Computed values

HSE06 hybrid DFT gives AcAlO3 [Pm-3m] an enthalpy of formation of -3.4 eV atom⁻¹. r2SCAN meta-GGA predicts that a neutral vacancy on the Sr sublattice in O2 Sn3 Sr9 [P3̄m1, No. 164] has a total magnetic moment change ΔM upon vacancy formation of 0.01 Bohr magnetons. r2SCAN+rVV10 predicts that ordered CaSe₀.₅S₀.₅ [P4̄m2, No. 115] has a bulk modulus of 39 GPa. r2SCAN meta-GGA gives pyrite-type iridium oxide a bulk resistivity times mean free path, ρ0λ of 14.8 10⁻¹⁶ Ω m², a resistivity × electron MFP, best axis of 14.8 10⁻¹⁶ Ω m², a ρλ figure of merit along the least favorable axis of 14.8 10⁻¹⁶ Ω m² and a degree of current spin polarization (negative when minority-spin dominated) of -4 %. r2SCAN+U predicts that n = 3 Ruddlesden-Popper Ca₄Mn₃O₁₀ has a net magnetization of 0.0 μ_B/atom. r2SCAN meta-GGA gives the (110) orthorhombic lanthanum cuprate surface an E_surf of 1.0 J m⁻². r2SCAN+rVV10 gives Gd2 O6 W1 [P2₁2₁2₁, No. 19] an enthalpy of formation of -3.3 eV atom⁻¹. In experiments on Gd2 O6 W1 (C2/c), the formation enthalpy is -2824 kJ/mol. the study of a defect (r2SCAN, along one configuration coordinate) gives a substitutional As impurity at the S site in zinc blende magnesium sulfide a full width at half maximum of the defect emission at 300 K of 0.44 eV and a HR factor of the defect of 14.9.